Simulation summary

According to LAK, cubic CdAu$_3$ [No. 221] has a theoretical electronic band gap of 0.00 eV.
According to GW (G₀W₀@PBE), NaCl-type caesium fluoride has a theoretical electronic band gap of 8.22 eV. Measurements on it find a band gap of 9.9 eV (rocksalt).
At the HSE06 level, rhombohedral KO$_3$Br [No. 160] (biaxially strained by +1.2% in the (0001) plane) (remark: doubtful: the step to a band edge, which was taken from another method's bands, may not hold here) shows a theoretical electronic band gap of 5.20 eV.
At the PBEsol level, tetragonal hafnium silicon telluride [No. 129] shows a theoretical electronic band gap of 0.00 eV.